{"formula": "NiCu3", "sg": "Pm-3m", "case": "on the lattice of NiPt3", "xc": "DFT-LDA", "magnetic moment per atom [μB/atom]": 0.00}
{"formula": "Na2MgTiTe4", "sg": "P2/m", "xc": "HISS", "cell volume per atom [Å³/atom]": 27.8}